GGA-PBEsol predicts that the neutral point defect V_S (next to 1 Cd and 3 Zn) in CdZn2S2Se (space group P3m1) (24-atom cell, from the pure elements) has a formation energy of 3.20 eV.
PET-OMat-S (machine-learned potential) gives the neutral point defect V_Sc (site 2 of 3) in YSc2N3 (space group P-3m1) (36-atom cell, from the pure elements) a formation energy of 9.18 eV.
GGA-PBE predicts that the neutral point defect V_Au in sodium tetrafluoroaurate (space group I4/mcm) (24-atom cell, from the pure elements) has a formation energy of 4.99 eV.
rev-vdW-DF2 predicts that a neutral S interstitial in 2H-MoS2 (space group P63/mmc) (24-atom cell, S-rich) has a formation energy of 2.58 eV.
PET-OMAD-S (machine-learned potential) predicts that the neutral point defect Xe_i in filled skutterudite LaRu4P12 (34-atom cell, from the pure elements) has a formation energy of 10.38 eV.
revPBE gives a neutral Zn vacancy (site 1 of 2) in MnZnO2 (space group P1) (32-atom cell, from the pure elements) (remark: doubtful: it includes the strain energy of another functional's geometry) a formation energy of 2.52 eV.
GGA-PBEsol predicts that the neutral point defect V_Ge (site 2 of 7) in Ge7C (space group P3m1) (32-atom cell, Ge-rich) has a formation energy of 1.64 eV.
GGA-PBE gives a neutral Sc vacancy in rock-salt ScN (space group Fm-3m) (32-atom cell, Sc-rich) a formation energy of 9.10 eV.
SevenNet-l3i5 (machine-learned potential) predicts that a neutral W-on-Nb antisite in Nb3WC4 (space group Pm-3m) (32-atom cell, from the pure elements) has a formation energy of 1.19 eV.
GGA-PBEsol predicts that a neutral N vacancy (site 2 of 2) in Ti2CN (space group P-3m1) (48-atom cell, from the pure elements) has a formation energy of 2.95 eV.
SevenNet-l3i5 (machine-learned potential) gives a neutral Si vacancy in α-cristobalite SiO2 (space group P41212) (24-atom cell, O-rich) a formation energy of 7.44 eV.
GGA-PBE gives the neutral point defect V_O in zinc oxide (space group F-43m) (32-atom cell, Zn-rich) a formation energy of 0.84 eV.
PET-OMAD-S (machine-learned potential) gives the neutral point defect V_Au in Au2Cu (space group P-3m1) (27-atom cell, Au-rich) a formation energy of 0.80 eV.
GGA-PBEsol gives the neutral point defect Al_Ga in ScGaAl2N4 (space group P3m1) (32-atom cell, from the pure elements) a formation energy of -1.76 eV.
SevenNet-0+D3(BJ) (machine-learned potential) gives the neutral point defect V_Te (site 1 of 2) in indium monotelluride (space group P-6m2) (32-atom cell, Te-rich) a formation energy of 1.65 eV.
GGA-PBEsol predicts that the neutral point defect Cu_i in CdZn4S4Te (space group Cm) (30-atom cell, from the pure elements) (remark: doubtful: it includes the strain energy of another functional's geometry) has a formation energy of 1.84 eV.
GGA-PBE predicts that the neutral point defect V_Li (site 2 of 2) in Li3In (space group I4/mmm) (32-atom cell, Li-rich) has a formation energy of 0.93 eV.
PET-OMat-S (machine-learned potential) predicts that the neutral point defect Ge_Si in SiGe (space group Imm2) (32-atom cell, Ge-rich) has a formation energy of 0.19 eV.
GGA-PBE gives the neutral point defect V_W in W2MoSi6 (space group C222) (36-atom cell, from the pure elements) a formation energy of 2.18 eV.
SevenNet-l3i5 (machine-learned potential) predicts that the neutral point defect V_Ge in La4InSnGe4 (space group P4/m) (30-atom cell, from the pure elements) has a formation energy of 1.19 eV.
GGA-PBEsol predicts that the neutral point defect Li_i in Na3AuS2 (space group R-3c) (24-atom cell, from the pure elements) has a formation energy of 0.65 eV.
GGA-PBEsol gives the neutral point defect Be_As (site 1 of 3) in Be2Si2As3P (space group Pm) (32-atom cell, from the pure elements) a formation energy of 3.51 eV.
LDA gives the neutral point defect V_N (site 8 of 8) in GeSi2N4 (space group Pm) (28-atom cell, from the pure elements) (remark: doubtful: it includes the strain energy of another functional's geometry) a formation energy of 5.92 eV.
SevenNet-l3i5 (machine-learned potential) predicts that a neutral S vacancy (next to 3 Cd and 1 Zn) in CdZnS2 (space group P3m1) (36-atom cell, from the pure elements) has a formation energy of 2.12 eV.
BLYP predicts that the neutral point defect V_O (next to 2 Ti) in Sr2TiRuO6 (space group P4/mmm) (30-atom cell, from the pure elements) (remark: doubtful: it includes the strain energy of another functional's geometry) has a formation energy of 3.42 eV.
GGA-PBEsol gives the neutral point defect V_O (site 4 of 6) in Hf3ZrO8 (space group Amm2) (24-atom cell, from the pure elements) a formation energy of 6.16 eV.
GGA-PBEsol predicts that the neutral point defect V_Ge (site 3 of 3) in SnGe5Se6 (space group Pm) (24-atom cell, from the pure elements) has a formation energy of 0.54 eV.
MACE-MPA-0 (machine-learned potential) predicts that the neutral point defect V_O (next to 1 Nb and 1 Ti) in Sr2TiNbO6 (space group P4/mmm) (30-atom cell, from the pure elements) has a formation energy of 5.92 eV.
r2SCAN+rVV10 predicts that the neutral point defect C_i in rhombohedral graphite (carbon) (space group R-3m) (32-atom cell, from the pure elements) (remark: doubtful: it includes the strain energy of another functional's geometry) has a formation energy of 7.41 eV.
r2SCAN+rVV10 predicts that a neutral B interstitial in C14 HfAl2 (space group P63/mmc) (36-atom cell, Al-rich) (remark: doubtful: it includes the strain energy of another functional's geometry) has a formation energy of 2.35 eV.
GGA-PBEsol predicts that a neutral Pd vacancy in PdSe (space group P-3m1) (36-atom cell, Pd-rich) has a formation energy of 0.39 eV.
PET-MAD-S 1.6 (machine-learned potential) predicts that the neutral point defect V_Rb in vacancy-ordered double perovskite Rb2WCl6 (36-atom cell, from the pure elements) has a formation energy of 3.09 eV.